Simulation summary

[binary-encounter-Bethe (BEB) theory on G0W0 levels//ωB97X-D3(BJ)] gaseous ZnF(NH2), name: amidofluorozinc (remark: not checked against measurements): total electron-impact ionization cross section at 12 eV = 0.186 Å², total electron-impact ionization cross section at 15 eV = 0.656 Å², total electron-impact ionization cross section at 20 eV = 1.84 Å², total electron-impact ionization cross section at 30 eV = 3.78 Å², total electron-impact ionization cross section at 50 eV = 5.77 Å², total electron-impact ionization cross section at 70 eV = 6.52 Å²
[r2SCAN ΔSCF on r2SCAN+rVV10 geometries] α-cristobalite SiO2(101) with 4.9 Q³ silanols/nm², C atom (in C6H18SbSi2Sn; bonded to 3 H and Si; one of 6 alike) of the adsorbed product of the step O-SnCl* + Sb(SiMe3)3 → O-Sn(Sb(SiMe3)2)* + SiMe3Cl (earlier: SnCl2 binds at O-H and loses Cl as HCl), adsorbate coverage of 0.61 per nm² (remark: its lab check passed, but had no case like this; the product may have lower forms; less sure, as electrons probably drifted into a level that the hole pulls down): core-level C 1s binding energy (from the vacuum level of the adsorbate-free surface, calibrated to one measured line) = 289.35 eV
[HSE06 on r2SCAN geometries] a-InGaZnO (In:Ga:Zn = 5:1:6), Zn atom (neighbours O at 2.00, 2.01, 2.09 and 2.21 Å; H at 1.71 Å; nearest metal Zn at 2.85 Å; 1.71 Å from the defect) at interstitial H (charge -1; as H on metal; nearest metals Zn at 1.7 Å, In at 1.9 Å, Zn at 2.2 Å, Zn at 3.3 Å and Zn at 3.3 Å) (remark: such values missed their lab check; a learned potential made the glass; usually not the lowest form at this charge): quadrupole coupling C_Q of ⁶⁷Zn = 18.3 MHz, field-gradient asymmetry η = 0.71
[r²SCAN] In2O3 (Ia-3) with Se on 2.08% of the O sites (9.5×10²⁰ cm⁻³), periodic array of neutral dopants, at the undoped r2SCAN lattice, no spin-orbit coupling (remark: not checked against measurements): number of free carriers per dopant in the host's bands = 0.00